DFT results

PBEsol gives RuPd3Si8 in C2/m (P = 4.5 GPa) an electronic density of states near the Fermi level (within about 0.4 eV) of 0.223 states/eV per atom. LDA predicts that Ir8GeSi7 in Cm (at the lattice parameters of Ni8GeSi7) has an electronic density of states near the Fermi level (within about 0.4 eV) of 0.325 states/eV per atom. optB88-vdW gives TaNbS4 in P-3m1 (remark: doubtful) an electronic density of states near the Fermi level (within about 0.4 eV) of 0.652 states/eV per atom. PBEsol gives Ti2V2CN in C2/m ((001) biaxial strain, ε = +1%) an electronic density of states near the Fermi level (within about 0.4 eV) of 0.634 states/eV per atom, a strain energy per atom of 3.330 meV per atom and an average in-plane stress (σxx + σyy)/2 (tensile > 0) of 4.668 GPa. PBEsol gives W3Si in P4_2/nbc an electronic density of states near the Fermi level (within about 0.4 eV) of 0.542 states/eV per atom. PBEsol gives CaTiCo10 in P6/mmm ((0001) in-plane biaxial strain of -4.5%, no out-of-plane cell relaxation) (remark: doubtful) an electronic density of states near the Fermi level (within about 0.4 eV) of 1.384 states/eV per atom, a spin polarisation near the Fermi level of -54.33 % and a maximum spin magnetic moment on a single atom of 1.479 μB. r2SCAN predicts that Ti2V3MoN6 in P3m1 (at 5 GPa) has an electronic density of states near the Fermi level (within about 0.4 eV) of 0.660 states/eV per atom. PBEsol predicts that defect pyrochlore CsW2O6 has an electronic density of states near the Fermi level (within about 0.4 eV) of 0.502 states/eV per atom. WC gives NaMg14V in P-6m2 an electronic density of states near the Fermi level (within about 0.4 eV) of 0.520 states/eV per atom, a spin polarisation near the Fermi level of 11.60 % and a maximum spin magnetic moment on a single atom of 2.449 μB. PBE predicts that Ta5CrC6 in Cmmm has an electronic density of states near the Fermi level (within about 0.4 eV) of 0.315 states/eV per atom, a spin polarisation near the Fermi level of 1.59 % and a maximum spin magnetic moment on a single atom of 1.974 μB. PBE predicts that SrScCu10 in P6/mmm (uniaxial strain ε = +1.5% along [0001]) has an electronic density of states near the Fermi level (within about 0.4 eV) of 0.498 states/eV per atom, a strain energy per atom of 1.561 meV per atom and a stress along the uniaxial loading direction (positive for tension) of 1.968 GPa. RPBE+SOC gives SnPbSi4Ge6 in Pm ((010) biaxial strain, ε = -4.5%) an electronic density of states near the Fermi level (within about 0.4 eV) of 0.074 states/eV per atom. TPSS predicts that Ba2FeNbO6 in P4/mmm (P4/mmm atomic arrangement with 67% mixed pairs) has an electronic density of states near the Fermi level (within about 0.4 eV) of 0.179 states/eV per atom, a spin polarisation near the Fermi level of -42.98 % and a maximum spin magnetic moment on a single atom of 3.658 μB. optB88-vdW predicts that HfW2VO8 in P-4m2 has an electronic density of states near the Fermi level (within about 0.4 eV) of 0.426 states/eV per atom, a spin polarisation near the Fermi level of 10.37 % and a maximum spin magnetic moment on a single atom of 1.413 μB. PBE gives WTiV2O8 in Cmmm an electronic density of states near the Fermi level (within about 0.4 eV) of 0.472 states/eV per atom, a spin polarisation near the Fermi level of 56.64 % and a maximum spin magnetic moment on a single atom of 1.049 μB. PBE gives Re3MoO12 in P4/mmm an electronic density of states near the Fermi level (within about 0.4 eV) of 0.187 states/eV per atom. WC predicts that HfTaMoC3 in P-3m1 (-2.25% uniaxial strain along [11-20], other dimensions held) has an electronic density of states near the Fermi level (within about 0.4 eV) of 0.343 states/eV per atom. r2SCAN gives PdPt5GeSi5 in Pm an electronic density of states near the Fermi level (within about 0.4 eV) of 0.182 states/eV per atom. LDA gives Co3NiSi8 in R-3m an electronic density of states near the Fermi level (within about 0.4 eV) of 0.280 states/eV per atom. revPBE predicts that ZrN in P6_3/mmc (starting from the wurtzite structure) has an electronic density of states near the Fermi level (within about 0.4 eV) of 0.430 states/eV per atom and an energy relative to the NiAs-type phase of -195.9 meV per atom. PBEsol gives Ga6PNAs3Sb in Cm (-0.5% biaxial strain in the (010) plane) an electronic density of states near the Fermi level (within about 0.4 eV) of 0.087 states/eV per atom. PBEsol gives Pt3PdSi4 in Pmc2_1 an electronic density of states near the Fermi level (within about 0.4 eV) of 0.251 states/eV per atom. LDA gives W2MoReS8 in P3m1 (+3% shear strain between [1-100] and [0001]) an electronic density of states near the Fermi level (within about 0.4 eV) of 0.291 states/eV per atom. PBE gives Li5Sn7 in I4mm an electronic density of states near the Fermi level (within about 0.4 eV) of 0.411 states/eV per atom.